{"compound": "ordered Ta₀.₅Nb₀.₅W₀.₅Mo₀.₅ (110)", "space_group": "No. 99", "system": "11.3 Å thin film", "method": "r2SCAN+SOC", "density of states within about 0.2 eV of the Fermi level [states/eV per atom]": 0.768}
{"compound": "Co₂PtCu₅", "space_group": "No. 65", "system": "Zn_Co defect (next to 2 Co and 10 Cu), 1/8 substitution", "method": "r²SCAN", "lattice constant a [Å]": 5.138, "lattice constant b [Å]": 7.284, "lattice constant c [Å]": 5.180, "mean distance from the doped site to its 12 nearest neighbours [Å]": 2.580, "change in volume per atom [%]": 0.501}
{"compound": "SnZnCrSe₄", "space_group": "No. 74", "system": "Ge_Sn defect, 1/4 substitution", "method": "r2SCAN+rVV10", "density of states within about 0.4 eV of the Fermi level [states/eV per atom]": 0.302, "spin polarisation near the Fermi level [%]": 33.73, "net spin moment of the cell [μB]": 11.5, "largest spin moment on one atom [μB]": 3.111}
{"compound": "NbPd (100)", "space_group": "No. 12", "system": "13.6 Å thin film", "method": "MS1", "work function [eV]": 4.27}
{"compound": "SrScP", "system": "slab model of the (100) surface, film thickness ~10 Å, plane indexed on the ordered lattice, Y replacing the outermost Sc atoms", "method": "r²SCAN", "density of states within about 0.2 eV of the Fermi level [states/eV per atom]": 0.646}
{"compound": "CaNiSi2", "space_group": "P63/mmc", "method": "SevenNet-0 (machine-learned potential)", "elastic constant C44 [GPa]": 22.74, "Poisson's ratio (Hill average)": 0.370, "longitudinal speed of sound in a polycrystal [km/s]": 5.202, "transverse speed of sound in a polycrystal [km/s]": 2.363, "elastic Debye temperature [K]": 305.7}
{"compound": "Ba2SrAl2As4", "space_group": "C2/m", "system": "(010) surface, 6.2 Å film", "method": "HSE", "mean distance to the nearest neighbour [Å]": 2.719, "distance between the film's outermost nuclei [Å]": 4.556, "shortest distance between two atoms [Å]": 2.465}
{"compound": "ScBiS₂ (010)", "space_group": "No. 15", "system": "7.3 Å thin film", "method": "HSE", "theoretical band gap [eV]": 0.48}
{"compound": "HfPtNi₄", "space_group": "No. 216", "method": "AM05", "density of states within about 0.4 eV of the Fermi level [states/eV per atom]": 1.168}
{"compound": "L21-TiNi₂Al (110)", "system": "8.2 Å thin film", "method": "r²SCAN", "density of states within about 0.2 eV of the Fermi level [states/eV per atom]": 0.655}
{"compound": "cadmium telluride", "system": "Gd_Cd defect, 1/16 substitution", "method": "HSE", "theoretical widest gap near the Fermi level [eV]": 1.515, "net spin moment of the cell [μB]": 6, "largest spin moment on one atom [μB]": 6.912, "experimental value": "undoped CdTe (zincblende, F-43m): band gap 1.56 eV (300 K)"}
{"compound": "Zr₃Ta₄C₇", "space_group": "No. 12", "system": "Hf_Zr defect (site 1 of 2), 1/9 substitution", "method": "GGA-PBEsol", "density of states within about 0.4 eV of the Fermi level [states/eV per atom]": 0.269}
{"compound": "TiVSnS₆", "space_group": "No. 146", "system": "freestanding sheet, 1-layer slab", "method": "rev-vdW-DF2", "energy of formation [eV per atom]": -0.83}
{"compound": "Mg3Co4Si4", "space_group": "I-43m", "system": "Cd substituting for Mg, 1 in 12", "method": "optB88-vdW", "remark": "doubtful: it includes the strain energy of another functional's geometry", "substitution energy [eV]": 0.92}
{"compound": "NiCo4", "space_group": "I4/mmm", "method": "PBEsol+DMFT", "largest lasting moment of a d shell in the paramagnet [μB]": 0.791, "largest instantaneous moment of a d shell [μB]": 1.610, "mass enhancement of the quasiparticles": 2.156}
{"compound": "La4Ag3Sn", "space_group": "I4/mmm", "system": "(100) surface, 13.5 Å film", "method": "GGA-PBEsol", "work function [eV]": 3.20}